Simulation summary

TaSrNO2 (space group P4mm, no. 99) by HSE06 -> theoretical smallest direct gap 2.764 eV, hole mass (harmonic mean over directions) 0.508 m_e [measured: TaSrNO2 (perovskite, I4/mcm): optical gap 2.1 eV (powder, from absorption onset wavelength, diffuse reflectance)]
Sn2S3Se (space group C2/m, no. 12) by rev-vdW-DF2 -> mean distance from the Sn site to its 6 nearest neighbours 2.630 Å